crystal & functional & shortest interatomic distance across the interface [Å] & dipole potential step across the interface [eV] \\
\hline
film of Fm-3m Ag(100) on Fm-3m NaF(100) & r²SCAN+rVV10 & 2.85 & 1.07 \\